Simulation summary

* Ca2Al3Si (R-3m): DFT-r2SCAN absorption cross section per unit volume of a small sphere in water from 400 to 700 nm 15 μm²/μm³, absorption cross section per unit volume of a small sphere in water from 700 to 1350 nm 5.0 μm²/μm³